Simulation summary

According to r²SCAN+rVV10, the etch step *HfF2 + *O + HF(g) + H2O(g) → *HfF2-F + *O-H + H2O(g) (HF splitting its H-F bond over HfF2 and O, with H2O as the proton's relay) on fluorinated monoclinic HfO2(001), with 7.6 bridging F per nm² (surface area of 1.06 nm² per cell) (remark: the surface is metastable, as it has a lower form) has a length of the new Hf-F bond in the product of 1.92 Å and a length of the new O-H bond in the product of 0.97 Å.